Simulation summary

Ca-substituted polar orthorhombic Hf0.5Zr0.5O2 with Ca on 3.12% of cation sites and 1.56% of the O sites vacant to compensate it, (001) film at -3% biaxial strain, one quasi-random Zr16Hf15CaO63 cell, uniform polarization reversal with the polar and spacer layers swapping roles / r2SCAN+rVV10 (remark: this method missed its lab check; real films switch at far lower fields) / intrinsic coercive field from the maximum slope of the switching path, forward 11.1 MV/cm / theoretical intrinsic coercivity from the steepest slope of the polarization-reversal path, backward 10.6 MV/cm
Ca-substituted polar orthorhombic HfO2 with Ca on 3.12% of cation sites and 1.56% of the O sites vacant to compensate it, (111) film at +1% biaxial strain, one quasi-random Hf31CaO63 cell, uniform polarization reversal through the tetragonal structure / DFT-PBEsol (remark: the same calculation in r2SCAN+rVV10 missed its lab check; the tetragonal structure is no minimum here, so the path may pass by others; real films switch at far lower fields) / intrinsic coercive field from the maximum slope of the switching path, forward 14.3 MV/cm / theoretical intrinsic coercivity from the steepest slope of the polarization-reversal path, backward 11.4 MV/cm
Ca-substituted polar orthorhombic HfO2 with Ca on 3.12% of cation sites and 1.56% of the O sites vacant to compensate it, stress-free, one quasi-random Hf31CaO63 cell, uniform polarization reversal with the polar and spacer layers swapping roles / r2SCAN+rVV10 (remark: this method missed its lab check; another path to the same state is lower; real films switch at far lower fields) / intrinsic coercive field from the maximum slope of the switching path, forward 18.0 MV/cm / theoretical intrinsic coercivity from the steepest slope of the polarization-reversal path, backward 16.2 MV/cm
polar orthorhombic (Pca21) HfO2 with Si on 6.25% of the cation sites, (111) film at +1% biaxial strain, one quasi-random Hf30Si2O64 cell, uniform polarization reversal with the polar and spacer layers swapping roles / DFT-PBEsol (remark: the same calculation in r2SCAN+rVV10 missed its lab check; real films switch at far lower fields) / intrinsic coercive field from the maximum slope of the switching path, forward 7.9 MV/cm / theoretical intrinsic coercivity from the steepest slope of the polarization-reversal path, backward 8.0 MV/cm